Calculated properties

a-SiO2, reaction Si-O + H2O → Si-OH + H-O of one molecule with one Si-O bond, attack at the Si of one SiO4 unit, 1.62 Å bond taken as typical, leaving O shared by 2 Si with a bridging angle of 128° | PBE0-D3(BJ) on r²SCAN+rVV10 geometries (remark: the same calculation in r2SCAN+rVV10 missed its lab check on reaction energies; a learned potential made the glass) | energy change on reaction, starting from the free gas and the gas-free glass (negative when favoured) 0.68 eV
silicon (100) surface, 2×1 dimer reconstruction, with one hydrogen atom on each dimer atom, reaction butanal → C4H8O(H)* (in which the surface's Si-H bond parts, with what it took from the surface in brackets), 1.18 nm² periodic slab model | HSE06-D3(BJ)//r²SCAN+rVV10 (remark: not checked against measurements) | adsorbed-product state energy with respect to the isolated reactants (with annealing of the surface) -1.95 eV
clean Ru(0001), reaction Hf(NMe2)4 → Hf(NMe2)3* + NMe2* (Hf(NMe2)4 = tetrakis(dimethylamido)hafnium) at a full inhibitor layer of iodoethane (bound by EtI → C2H4* + I* + ½ H2; 2.5 per nm²), 1.57 nm² periodic slab model | rev-vdW-DF2//r²SCAN+rVV10 (remark: not checked against measurements; the inhibitors move aside, over an unknown barrier) | reaction energy before product desorption, relative to the separated reactants 0.37 eV
the reaction Rh(C2H5)Cl2* + H* → RhCl2* + C2H6* on Rh(111) | RPBE//rev-vdW-DF2 (remark: this method puts whole depositions too far uphill) | ΔE of reaction with adsorbates at infinite separation -0.35 eV